SrMgAgSn2 [I-4m2]
functional: r²SCAN+D3(BJ)+SOC
volume per atom: 26 Å³ per atom

LaGaF6 [R-3]
functional: PBEsol
remark: doubtful
volume per atom: 18 Å³ per atom

HfFe5 [F-43m], at 2.5 GPa
functional: r²SCAN+SOC
net magnetization: 1.9 Bohr magnetons per atom

beryllium zinc sulfide (BeZnS2) [P-4m2, #115]
functional: SG4
volume per atom: 17 Å³ per atom

V2Mo intermetallic [I4/mmm, #139]
functional: PBEsol
ρ0λ within the basal plane: 4.770 10⁻¹⁶ Ω m²
bulk resistivity × MFP, c direction: 5.485 10⁻¹⁶ Ω m²

F5KLiORbTi [Imm2, #44]
functional: PBEsol+DMFT
max. long-lived d moment (PM state): 0.047 μB
largest equal-time local magnetic moment of any d shell: 1.113 μB

C3NbSiTa [P3m1, #156]
functional: SCAN+rVV10
computed band-gap energy: 0.0 eV

SnC (tin monocarbide) [R3m, #160]
functional: HSE06
computed minimum direct band gap: 1.623 eV

ScAl2N3 [Immm]
functional: PBEsol
remark: without LO-TO splitting
highest Γ-point phonon frequency: 667 cm-1

TaNb3Mo4 intermetallic [Pmmm, #47], -0.8% uniaxial strain along [010]
functional: PBEsol
lowest ω_opt(Γ) (< 0 if imaginary): 91.00 cm-1

AlGa3Se4 [C2]
functional: PBEsol
volume per atom: 23 Å³ per atom

In2GaAlP4 [Pm]
functional: SCAN+rVV10
volume per atom: 23 Å³ per atom